Simulation summary

compound  space group  system  functional  remark  energy of substitution [eV]
TiNi$_{5}$Si  P4/mmm, no. 123  Ag$_\text{Ni}$ (12-fold site), 1 of 20 replaced  LDA  doubtful: it includes the strain energy of another functional's geometry  1.7
Ba2N2At  P-1  La substituting for Ba, 1 in 12  r2SCAN  doubtful: it includes the strain energy of another functional's geometry  -0.7
MgNi$_{4}$Zn  F$\bar{4}$3m, no. 216  Ag$_\text{Zn}$, 1 of 4 replaced  SG4  -  0.3
CuZn$_{15}$  P$\bar{6}$m2, no. 187  Sn$_\text{Zn}$ (site 1 of 5), 1 of 45 replaced  r2SCAN+rVV10  doubtful  1.5
CuAl7  P4/mmm  Li substituting for Cu, 1 in 4  r2SCAN+rVV10  -  0.0
ScInMn$_{2}$O$_{6}$  R3, no. 146  Ge$_\text{In}$, 1 of 4 replaced  PBEsol  -  0.7
Sr$_{2}$MgIn$_{3}$Al$_{4}$  P$\bar{4}$m2, no. 115  Sn$_\text{Al}$ (site 1 of 3), 1 of 16 replaced  PBEsol  -  0.0
A15 Mo$_{3}$Pt  -  Li$_\text{Pt}$, 1 of 8 replaced  r2SCAN+SOC  -  1.7
CdPSe2S  -  Sb substituting for Se in a sheet, 1 in 12  r2SCAN+rVV10+SOC  doubtful: it includes the strain energy of another functional's geometry  1.8
BaCuSi  P$\bar{6}$m2, no. 187  Mn$_\text{Cu}$, 1 of 12 replaced  PBEsol  -  0.8
Y$_{2}$V$_{2}$O$_{7}$  C2/m, no. 12  N$_\text{O}$ (site 3 of 3), 1 of 21 replaced  r2SCAN  doubtful: the cells may differ in a second way, such as a distortion that only some of them made, so their differences needn't come from the stated change  3.2
LaRuPdSi2  I-4m2  Zr substituting for La, 1 in 9  r2SCAN+rVV10+SOC  doubtful: it includes the strain energy of another functional's geometry  0.8
Ca2Ag4ZnAl3  P-4m2  Li substituting for Ag (site 3 of 3), 1 in 16  PBEsol  -  0.6
MgCd$_{3}$Te$_{4}$  P$\bar{4}$3m, no. 215  Sb$_\text{Te}$, 1 of 16 replaced  PBEsol  doubtful  1.8
L12 TaCo$_{3}$  Pm$\bar{3}$m, no. 221  Li$_\text{Co}$, 1 of 24 replaced  PET-OMat-S (machine-learned potential)  -  1.1
K2Na2SeTe  P4mm  Ag substituting for Na, 1 in 8  r2SCAN  -  1.4